Computed values

Crystal & Symmetry & System & Functional & Computed E$_{gap}$ [eV] \\
\hline
CaIn2Bi2 & P63/mmc & (10-10) surface, 8.0 Å film & LDA & 0.00 \\
InAl$_{3}$P$_{2}$As$_{2}$ & R3m, rhombohedral & - & PBEsol & 1.21 \\
Y3FeAg & - & (010) film, about 8 Å thick (on the ordered crystal's own axes), with Zn for the outermost Ag & HSE06 & 0.00 \\
Be$_{2}$ZnTe$_{3}$ & Cc, monoclinic & - & r²SCAN+rVV10 & 2.32 \\
Mg$_{7}$Zn$_{2}$Al$_{2}$ & C2/m, monoclinic & - & HSE06 & 0.00 \\
ScAlGe & C2/m, monoclinic & - & LDA & 0.00 \\
Ir$_{7}$Rh$_{3}$ (010) & C2/m, monoclinic & 5.7 Å thick & r²SCAN & 0.00 \\
HfW$_{3}$C$_{4}$ (010) & C2/m, monoclinic & 6.2 Å thick & HSE06 & 0.00 \\
Mn3In2Al & P2/m & - & r²SCAN & 0.00 \\
Cd5S2Se3 & C2 & (100) surface, 4.7 Å film & r²SCAN & 1.77 \\
Sc$_{3}$Pd$_{2}$Cu (110) & P4/mmm, tetragonal & 6.9 Å thick & HSE06 & 0.00 \\
NiCu$_{4}$Al$_{2}$ (010) & Cm, monoclinic & 8.9 Å thick & PBEsol & 0.00 \\
CoCu$_{2}$Al$_{2}$ (110) & I4mm, tetragonal & 6.3 Å thick & r²SCAN & 0.00 \\
TiW$_{8}$ (110) & I4/mmm, tetragonal & 20.1 Å thick & PBEsol & 0.00 \\
SnGe$_{8}$C (11$\bar{2}$0) & R3m, rhombohedral & 5.9 Å thick & PBEsol & 0.00 \\
MnP-type RhSb & - & - & HSEsol & 0.00 \\
Ca$_{2}$PtPd (110) & Fm$\bar{3}$m, cubic & 7.3 Å thick & HSE06 & 0.00 \\
half-Heusler ZrNiBi & - & - & HISS & 0.00 \\
CaNiGe (100) & P4/nmm, tetragonal & 8.3 Å thick & SCAN+rVV10 & 0.00 \\
Sr2ScBiO6 & P21/c & - & HSE06 & 3.87 \\
BaCa$_{2}$Mg$_{2}$In$_{2}$ (11$\bar{2}$0) & R$\bar{3}$m, rhombohedral & 7.6 Å thick & HSE06 & 0.00 \\
BeCu2Br4 & I-42m & (100) surface, 8.4 Å film & sX-LDA & 4.40 \\
GeSi$_{2}$O$_{6}$ & C2/c, monoclinic & - & HSE06 & 6.68 \\
Nb$_{2}$CSb & R$\bar{3}$m, rhombohedral & - & BLYP & 0.00 \\